Calculated properties

PbCdS2 in Cm | rev-vdW-DF2 | V/N 23.8 Å3/atom
CdMn₃Te₄ in R3m, no. 160 | DFT (PBE) | largest local magnetic moment (spin contribution) 4.365 μB
CsRbPtCl₆ in F4̄3m, no. 216, at 4 GPa | DFT (PBEsol) | a-axis lattice constant 9.479 Å | D_calc 4.883 g/cm3 | average nearest-neighbor distance 2.541 Å | distance from cesium to the closest atom in its first coordination shell 3.352 Å | largest Cs–ligand distance in the first coordination shell 3.352 Å | relative volume change -16.09 %
La2TiBiO6 in P4/mmm | DFT (PBEsol) | formation energy per atom -2.37 eV per atom
Ti₂GaSi in P6₃/mmc, no. 194 | PET-OMAD-S (machine-learned potential) (remark: without LO-TO splitting) | highest phonon wavenumber at q = 0 (without LO–TO splitting) 444 cm-1
titanium orthosilicate in Cmmm, no. 65 | DFT (PBEsol) | m_h* (harmonic average over directions) 1.772 m_0 | G_Hill 149.7 GPa | aggregate Young's modulus Y (VRH) 375.9 GPa | polycrystalline Poisson's ratio ν (Hill average) 0.256 | longitudinal wave velocity of the polycrystalline aggregate 10.36 km s⁻¹
Ga3NPAs in P3m1 | PET-OMAD-S (machine-learned potential) | V/N 17.8 Å3/atom
HfZrNbSe6, sheet, +0.75% biaxial strain in its plane | DFT (PBE) | average nearest-neighbor distance 2.651 Å | thickness between the outermost atoms 3.211 Å | distance from zirconium to the closest atom in its first coordination shell 2.704 Å | largest Zr–ligand distance in the first coordination shell 2.704 Å
hcp iron | PET-MAD-S 1.6 (machine-learned potential) | bulk modulus B 268 GPa; vs lab value: Fe (α, Im-3m): bulk modulus 170 GPa
monoclinic indium germanate, at 6 GPa | HSE06@PBE | theoretical minimum direct band gap 3.764 eV; vs lab value: In2Ge2O7 (C2/m) at ambient pressure: band gap 4.43 eV
Li₂VF₆ in P3̄m1, no. 164 | PBE+D3(BJ) (remark: doubtful: the average over energy may be far from the value at the Fermi level itself, and can even change the other way) | density of states within about 0.2 eV of the Fermi energy 0.810 states/eV per atom
BiPd in P6₃/mmc, no. 194 | PET-MAD-S 1.6 (machine-learned potential) | total-energy difference E − E_Cmc21 -37.87 meV per atom
HfZr₆TiN₈ in P2/m, no. 10, +1.5% uniaxial strain along [010] | r2SCAN meta-GGA | largest N–ligand distance in the first coordination shell 2.318 Å | mean transverse normal strain -0.402 %
PtNi₄Zn₅ in C2/m, no. 12, -3% uniaxial strain along [100] | PET-OMat-S (machine-learned potential) | strain energy 3.658 meV per atom | longitudinal stress in uniaxial tension (+) or compression (−) -2.865 GPa
AgSe in Cccm, no. 66 | DFT (PBEsol) | density of states within about 0.4 eV of the Fermi energy 0.359 states/eV per atom
strontium hydride fluoride in F4̄3m, no. 216 | DFT-LDA | V/N 15.2 Å3/atom